Calculated properties

* (101) surface of α-cristobalite SiO2 with 4.9 Q³ silanols/nm², band of the Hf-O stretch of O bonded to C and Hf (the lower in wavenumber of 2 such; one mode per cell) at the reacting site after the step O-H* + Hf(OEt)4 → O-Hf(OEt)3* + EtOH, 1.6 nm² supercell: r2SCAN+rVV10 (remark: such values missed their lab check in r2SCAN+rVV10; the product may have lower forms) harmonic frequency ω 517 cm^-1, harmonic freq. (deuterated, H → D) 492 cm^-1
* zircon-type ZrSiO4, fluorine incorporated on the oxygen sublattice paired with nitrogen incorporated on the oxygen sublattice, charge +1, spin 1/2, about Cs symmetry, nucleus: O with 1 Si at 1.62 Å and 2 Zr at 2.13 to 2.28 Å, 2.85 Å from the atom with the most spin, mean of 2 alike: HSE06 ¹⁷O principal hyperfine coupling constant (smallest in magnitude) 0.30 MHz, ¹⁷O A-tensor eigenvalue of intermediate magnitude 0.42 MHz, largest-magnitude principal value of the ¹⁷O hyperfine tensor -6.87 MHz, core-polarization contribution to the ¹⁷O isotropic hyperfine coupling constant 1.72 MHz
* MgO (magnesium oxide) (space group Fm-3m), titanium incorporated on the magnesium sublattice paired with hydrogen in an interstitial position, charge 0, spin 1/2, about Cs symmetry, nucleus: O with 5 Mg at 2.00 to 2.25 Å, 1 H at 2.01 Å and 1 Ti at 2.18 Å, 2.18 Å from the atom with the most spin: r2SCAN on HSE06 geometries (remark: in a test radical the isotropic part was over 25% off the all-electron value) ¹⁷O isotropic hyperfine coupling constant 1.88 MHz, anisotropic part b of the ¹⁷O hyperfine interaction (A∥ = a_iso + 2b) -5.06 MHz
* V_As + F near the Al2O3/In0.5Ga0.5As(001) interface with cation termination, 2.0 Å into In0.5Ga0.5As from interface 1 (cation-terminated top (001) face of In0.5Ga0.5As, in contact with Al2O3): HSE06 (remark: one site in one model; a metastable level; its depth differs with its charge; this method missed its lab check) +2/+1 CTL relative to the In0.5Ga0.5As VBM 0.39 eV
* diamond-cubic germanium, aluminum at a substitutional site paired with sulfur at a substitutional site, at the measured lattice, charge 0, spin 1/2, about C3v symmetry, nucleus: Ge with 4 Ge at 2.45 to 2.46 Å, 9.78 Å from the atom with the most spin, mean of 3 alike: PBEsol on HSE06 geometries (remark: the cell is far too small for this state; sensitive to the k-mesh) ∫(ρ↑ − ρ↓) dV over the atom's Voronoi cell 0.005 electrons
* wurtzite ZnO (space group P63mc), interstitial Na, charge +1, no free-carrier scattering, 1e20 defects/cm³: HSE06 (partly with r2SCAN force constants) + T-matrix and Boltzmann transport (remark: the same calculation in r2SCAN missed its lab check on dopants that give free carriers; the defect's scattering is probably a little low; the longest shear waves are probably too slow) average defect scattering rate of 0.5 THz phonons from the force-constant difference alone 0.029 ns⁻¹, average defect scattering rate of 1 THz phonons from the force-constant difference alone 0.39 ns⁻¹
* non-crystalline In2O3, In atom (bonded to 6 O; 2.52 Å from the defect) at an O vacancy holding one H (charge +1; as H on metal; the missing O was bonded to 4 In; nearest metals In at 2.3 Å, In at 2.4 Å, In at 2.5 Å, In at 2.5 Å and In at 3.0 Å): HSE06 on r2SCAN geometries (remark: such values missed their lab check, which had only other elements; a learned potential made the glass) C_Q(¹¹⁵In) 184 MHz
* monoclinic ZrO2(001) after fluorination, with 7.5 bridging F per nm², recoil ejection of ZrF from the surface, outward normal kick, whole ZrF moiety with shared ligands, anchored by 4 Zr-O, 1 Zr-F and 1 F-Zr bonds, Zr 1.14 Å below the highest atom, 1.07 nm² cell, 0 K: r2SCAN (remark: not checked against measurements) energy to remove a neutral ZrF fragment to infinity without any relaxation 19.84 eV
* CoAl (space group Pm-3m), in tension along [110], other stresses relaxed: r2SCAN (remark: run without spin, though a magnetic state lies lower at the highest stress; past the first instability in r2SCAN) minimum phonon frequency over q-points commensurate with a small supercell at a tensile strain of 12.5% (excluding acoustic modes at Γ, imaginary given as negative) 3.57 THz, minimum phonon frequency over q-points commensurate with a small supercell at a tensile strain of 20% (excluding acoustic modes at Γ, imaginary given as negative) 1.59 THz
* HF-mediated Si-O bond rupture of Si(C(CH3)3)(OH)2-OSiH3 in aqueous solution, a cluster model of a low-dielectric-constant film or silane monolayer, 3 extra explicit H2O, [etchant] = 1 M, associative pathway: ωB97M-V/C-PCM//B3LYP-D4 (remark: this method missed its lab check; the change with temperature is unreliable) per-bond log10 TST rate (rate in s⁻¹) for 1 M etchant at T = 80 °C -1.4
* the aqueous cleavage of the Si-O bond of Si(OSiH3)3-OSiH3 (a cluster model of SiO2) by HF with H3PO4, 3 further explicit waters, etchant at 1 mol/L, its parts already together, associative path: ωB97M-V/C-PCM//B3LYP-D4 (remark: this method missed its lab check) Gibbs free energy of the reactant complex relative to the separated reactants at 25 °C 47.5 kJ mol⁻¹, free energy of TS1 (Si–F formation with H transfer) relative to the isolated reactants at 25 °C 83.2 kJ mol⁻¹, relative free energy ΔG of the adduct IM1 at 25 °C (separated reactants taken as zero) 62.3 kJ mol⁻¹, Gibbs energy ΔG of transition state 2 (transfer of hydrogen) relative to the infinitely separated reactants at 25 °C 71.5 kJ mol⁻¹, relative Gibbs energy of the adduct INT2 (25 °C, separated reactants as zero) 60.0 kJ mol⁻¹, ΔG(TS3, Si–O cleavage) vs. separated reactants at 25 °C 60.7 kJ mol⁻¹
* Ti/Au(111) (single adatom, 3% biaxial compression): transition-state theory on RPBE with r2SCAN+rVV10's prefactor (remark: not checked against measurements; the search for paths was incomplete; a lower site may have been missed; the adatom is metastable, as it's lower once it enters or rearranges the surface; the prefactor is assumed, and may be tenfold off) rate constant kex(25 °C) per path for exchange with a surface atom 2.5e+09 s⁻¹, rate constant kex(100 °C) per path for exchange with a surface atom 1e+10 s⁻¹, rate constant kex(250 °C) per path for exchange with a surface atom 5.1e+10 s⁻¹, rate constant kex(400 °C) per path for exchange with a surface atom 1.2e+11 s⁻¹
* amorphous oxide of In and Ga in the atomic ratio 3:1, Ga atom (with a share of the trapped electrons; neighbours O at 1.84, 1.94 and 1.95 Å; nearest metal Ga at 2.56 Å; 1.67 Å from the defect) at an O vacancy (charge 0; the missing O was bonded to 2 In and 2 Ga; nearest metals Ga at 1.5 Å, Ga at 1.7 Å, In at 2.5 Å, In at 2.7 Å and In at 3.6 Å): LAK ΔSCF on r2SCAN geometries (remark: not checked against measurements; a learned potential made the glass) Ga 2p core-level binding energy shift relative to the Ga average in the defect-free film -0.52 eV
* amorphous In-Ga-Zn oxide (In:Ga:Zn = 2:3:1), In atom (bonded to 5 O; to 6 O without the defect; 3.58 Å from the defect) at interstitial H (charge -1; as a hydroxyl; nearest metals Zn at 2.4 Å, Ga at 2.6 Å, In at 2.7 Å, In at 2.8 Å and Ga at 3.0 Å): r2SCAN (remark: such values missed their lab check, which had only other elements; a learned potential made the glass; it may ionize in a larger cell; metals trap two of the electrons, and in HSE06 such forms are almost never as stable as charge +1) C_Q(¹¹⁵In) -311 MHz, quadrupole asymmetry parameter η 0.73
* reaction SiH2Cl2* → SiHCl2* + H* on Si-terminated IrSi(011) (axes b < a < c) precovered with 4.4 PF3 per nm², 1.57 nm² surface supercell: r2SCAN+rVV10//rev-vdW-DF2 (remark: not checked against measurements) surface reaction energy ΔE, each adsorbate in its own cell -0.62 eV
* surface reaction SiH3N(CH3)2(ad) → N(CH3)2(ad) + SiH3(ad) on Si-terminated TaSi2(10-12) after deposition of 11.8 Si atoms/nm², 1.53 nm² surface supercell: harmonic transition-state theory on optB88-vdW//rev-vdW-DF2 (remark: the same calculation in rev-vdW-DF2 missed its lab check on clean surfaces' barriers) log₁₀ of the forward rate constant kf (s⁻¹) at 200 °C 6.9, log₁₀ of the forward rate constant kf (s⁻¹) at 300 °C 7.9, log₁₀ of the forward rate constant kf (s⁻¹) at 400 °C 8.5, log10 of the reverse rate constant in s⁻¹ at 300 °C, per site at unit coverages 0.0, log10 of the reactive sticking probability at 300 °C -1.0
* amorphous In-Zn oxide (In:Zn = 2:1), O atom (bonded to 4 Zn; 2.75 Å from the defect) at interstitial H (charge +1; as a hydroxyl; nearest metals Zn at 2.4 Å, Zn at 2.5 Å, Zn at 2.5 Å, In at 2.8 Å and Zn at 2.9 Å): r2SCAN (remark: such values missed their lab check; a learned potential made the glass) ¹⁷O quadrupolar coupling constant C_Q -1.32 MHz, quadrupole asymmetry parameter η 0.28
* Si-O bond cleavage in Si(OH)3-OH by H3PO4 in aqueous solution, 6 extra explicit H2O, [etchant] = 1 M, associative pathway: ωB97M-V/SMD//B3LYP-D4 (remark: this method missed its lab check; the change with temperature is unreliable) Gibbs free energy barrier at 80 °C (largest rise from the reactants or any preceding minimum) 78.6 kJ mol⁻¹, per-bond log10 TST rate (rate in s⁻¹) for 1 M etchant at T = 80 °C 1.2, Gibbs free energy barrier at 160 °C (largest rise from the reactants or any preceding minimum) 96.8 kJ mol⁻¹, per-bond log10 TST rate (rate in s⁻¹) for 1 M etchant at T = 160 °C 1.3
* α-alumina, iron in an interstitial position, net magnetization 0 μB (q = +2), 1 μB (q = +1), metastable geometry for q = +1: HISS + one-dimensional multiphonon theory with HSE06 coupling (remark: the spin is unsure; a lower electronic state was found; from an extrapolated curve; other routes probably dominate; depends on where the coupling is taken; such values missed their lab check badly, and real capture can be far faster) σn (direct multiphonon, 300 K, q = +2) 2.8e-18 cm²
* the reaction CH3CH2I* → CH2CH2I* + H* on Mo(110) precovered with 1.1 PhMe per nm², 1.75 nm² cell: harmonic transition-state theory on optB88-vdW//rev-vdW-DF2 (remark: the same calculation in rev-vdW-DF2 missed its lab check on clean surfaces' barriers; an adsorbed state may be short-lived; the path may rise further; only an estimate, as no saddle converged; further bonds break past the saddle) log10 of the reverse rate constant in s⁻¹ at 300 °C, per site at unit coverages 12.6
* beta-Ga2O3 (space group C2/m), Zr on Ga's site next to a vacancy of O, on the Ga site with 6 O neighbours at a mean 2.00 Å and the O site with 4 Ga neighbours at a mean 2.01 Å, net spin 1 μB at charge +2 and 0 μB at charge +1, in a metastable form at charge +2 and +1: HSE06 (remark: one charge is never the lowest (negative U); the pair isn't bound at some charges) ΔQ (+2/+1) 3.55 amu^½ Å, largest shift in atomic position between the relaxed +2 and +1 charge states 0.32 Å
* C vacancy with added 4 H near the interface of SiO2 on the polar faces of 4H-SiC, in the 4H-SiC, 3.8 Å away from interface 1 with SiO2, Si face (0001): r2SCAN (remark: one site in one model; not checked against measurements) binding energy (positive if bound) relative to 4 separate atoms of interstitial H 7.0 Å into the 4H-SiC (Fermi level at the VBM of 4H-SiC) 2.80 eV, binding energy (positive if bound) relative to 4 separate atoms of interstitial H 7.0 Å into the 4H-SiC (Fermi level at mid-gap of 4H-SiC) 9.93 eV, binding energy (positive if bound) relative to 4 separate atoms of interstitial H 7.0 Å into the 4H-SiC (Fermi level at the CBM of 4H-SiC) 4.58 eV
* gas-phase abstraction reaction of Al(C2H5)3 with CF3 to give Al(C2H4)(C2H5)2 and CHF3: PBE0-D3(BJ)//ωB97X-D3(BJ) ΔH of reaction at 298 K -81.1 kJ mol⁻¹
* gaseous YH(NEtMe)2⁻, doublet, anion of: bis(ethylmethylamido)hydridoyttrium: ωB97X-D3(BJ) vibrational zero-point energy 6.056 eV